Formula  System  Functional  Remark  Result
bare W(110) surface  reaction [C4H9S]* + HfCl4 → Cl* + [C4H9S]HfCl3 at a full inhibitor layer of butanethiol (bound by BuSH → C4H9S* + ½ H2; 6.1 per nm²), 1.48 nm² supercell, gas pressure 10 Pa  transition-state theory on rev-vdW-DF2//r2SCAN+rVV10  not checked against measurements; from a constrained structure, not a true saddle; the final products' energy is unknown; the top may be a constrained point on the way into the layer; with estimated vibrations  log10 of the net rate per site in s⁻¹ at 150 °C, ignoring competing reactions -48.9; log10 of the net rate per site in s⁻¹ at 250 °C, ignoring competing reactions -39.8; log10 of the net rate per site in s⁻¹ at 350 °C, ignoring competing reactions -33.5
bare Pt(111) surface  reaction [C4H9O3P]H* + Hf(NMe2)4 → [C4H9O3P]Hf(NMe2)3* + HNMe2 (Hf(NMe2)4 = tetrakis(dimethylamido)hafnium) at a full inhibitor layer of butylphosphonic acid (bound by BuPO3H2 → PC4H10O3* + ½ H2; 4.8 per nm²), less one molecule per cell,, 1.67 nm² supercell, gas pressure 10 Pa  transition-state theory on rev-vdW-DF2//r2SCAN+rVV10  not checked against measurements; an upper limit; the reference layer relaxed to a lower form; with estimated vibrations  log10 of the net rate per site in s⁻¹ at 150 °C, ignoring competing reactions 4.1; log10 of the net rate per site in s⁻¹ at 250 °C, ignoring competing reactions 4.1; log10 of the net rate per site in s⁻¹ at 350 °C, ignoring competing reactions 4.0
TiN(111) capped by 1 ML O in the next-layer N positions, with one in three O bearing H  reaction O-H* + Ru(cymene)(chd) → O-Ru(cymene)(chd·H)* (Ru(cymene)(chd) = (1,3-cyclohexadiene)(p-cymene)ruthenium), 0.93 nm² supercell, gas pressure 10 Pa  transition-state theory on r2SCAN+rVV10  this method missed its lab check on sticking probabilities; a higher saddle may lie on the way; crowded by its periodic images; the product can fall back, so it assumes a further step that takes 1 s  log10 of the net rate per site in s⁻¹ at 150 °C, ignoring competing reactions -7.3; log10 of the net rate per site in s⁻¹ at 250 °C, ignoring competing reactions -8.2; log10 of the net rate per site in s⁻¹ at 350 °C, ignoring competing reactions -9.3; log10 of the net rate per site in s⁻¹ at 450 °C, ignoring competing reactions -10.1
hydroxylated monoclinic ZrO2(-111), with 4.5 bridging OH per nm², carrying the product of O-H* + Ru(dmpd)2 → O-Ru(dmpd)* + Hdmpd  reaction Ru(dmpd)* + H2 → RuH* + Hdmpd, 1.33 nm² supercell, gas pressure 10 Pa  transition-state theory on rev-vdW-DF2//r2SCAN+rVV10  not checked against measurements; a structure isn't fully relaxed; includes a rearrangement of the surface; the precursor's own reaction is doubtful; the product can fall back, so it assumes a further step that takes 1 s; with estimated vibrations  log10 of the net rate per site in s⁻¹ at 150 °C, ignoring competing reactions -13.4; log10 of the net rate per site in s⁻¹ at 250 °C, ignoring competing reactions -12.9; log10 of the net rate per site in s⁻¹ at 350 °C, ignoring competing reactions -12.6; log10 of the net rate per site in s⁻¹ at 450 °C, ignoring competing reactions -12.4
amorphous SiO2 surface with an OH density of 4.1 nm⁻²  reaction O-[C6H15Si]* + Ru(EtCp)2 → O-Ru(EtCp)* + [C6H15Si]EtCp (Ru(EtCp)2 = bis(ethylcyclopentadienyl)ruthenium) at a full inhibitor layer of (tert-butyl)(dimethylamino)dimethylsilane (bound by SiMe2(tBu)(NMe2) + H* → SiC6H15* + C2H7N; 2.1 per nm²), 1.45 nm² supercell, gas pressure 10 Pa  transition-state theory on ωB97M-V//r2SCAN+rVV10  not checked against measurements; from a constrained structure, not a true saddle; one patch of a glass that a learned potential made; the final products' energy is unknown; the slab has a lower form; with estimated vibrations  log10 of the net rate per site in s⁻¹ at 150 °C, ignoring competing reactions -68.8; log10 of the net rate per site in s⁻¹ at 250 °C, ignoring competing reactions -56.3; log10 of the net rate per site in s⁻¹ at 350 °C, ignoring competing reactions -47.8
amorphous Si3N4 with 4.3 NH2 and 4.3 NH per 100 Å² of surface  reaction N-H* + Y(MeCp)3 → N-Y(MeCp)2* + MeCpH (Y(MeCp)3 = tris(methylcyclopentadienyl)yttrium), 1.16 nm² supercell, gas pressure 10 Pa  transition-state theory on r2SCAN+rVV10  this method missed its lab check on sticking probabilities; its edge-sharing tetrahedra may be unusually reactive; one patch of a glass that a learned potential made; the reference surface relaxed to a lower form; the slab has a lower form  log10 of the net rate per site in s⁻¹ at 150 °C, ignoring competing reactions 0.1; log10 of the net rate per site in s⁻¹ at 250 °C, ignoring competing reactions 0.4; log10 of the net rate per site in s⁻¹ at 350 °C, ignoring competing reactions -0.1; log10 of the net rate per site in s⁻¹ at 450 °C, ignoring competing reactions -0.4
bare Cu(111) surface  reaction [C2H3O2]* + Ru(chd)(CO)3 → [C2H3O2]Ru(chd)(CO)2* + CO (Ru(chd)(CO)3 = tricarbonyl(1,3-cyclohexadiene)ruthenium) at a full inhibitor layer of acetic acid (bound by AcOH → C2H3O2* + ½ H2; 6.7 per nm²), less one molecule per cell,, 1.48 nm² supercell, gas pressure 10 Pa  transition-state theory on r2SCAN+rVV10  not checked against measurements; an unconfirmed saddle; with estimated vibrations  log10 of the net rate per site in s⁻¹ at 150 °C, ignoring competing reactions -18.8; log10 of the net rate per site in s⁻¹ at 250 °C, ignoring competing reactions -15.5; log10 of the net rate per site in s⁻¹ at 350 °C, ignoring competing reactions -13.3
amorphous WO3 with 4.1 OH per nm² (a model of tungsten's native oxide), carrying the product of O-H* + Mo(cht)(CO)3 → O-Mo(CO)3(cht·H)*  reaction Mo(CO)3(cht·H)* + H2 → MoH(CO)3* + cht·H2, 1.46 nm² cell, gas at 10 Pa  transition-state theory on rev-vdW-DF2//r2SCAN+rVV10  not checked against measurements; a higher saddle may lie on the way; one patch of a glass that a learned potential made; other bonds change too; the precursor's own reaction is doubtful  log10 of the net rate per site in s⁻¹ at 150 °C, ignoring competing reactions -11.2; log10 of the net rate per site in s⁻¹ at 250 °C, ignoring competing reactions -8.6; log10 of the net rate per site in s⁻¹ at 350 °C, ignoring competing reactions -6.8; log10 of the net rate per site in s⁻¹ at 450 °C, ignoring competing reactions -5.5